First-principles data

Q: What does r2SCAN+rVV10 give for an α-In2Se3-type monolayer of Al2SeTe2 (Se-Al-Te-Al-Te from the bottom) (the polar form is the one with its fourfold metal below, uniform polarization reversal at fixed lattice, at the transition state) (remark: not checked against measurements)?
A: The minimum bond length d(Al–Se) for Al in 6-fold coordination is 2.48 angstrom, the maximum Al–Se bond length for Al with coordination number 6 is 2.59 angstrom, the minimum bond length d(Al–Te) for Al in 6-fold coordination is 2.56 angstrom and the maximum Al–Te bond length for Al with coordination number 6 is 3.75 angstrom.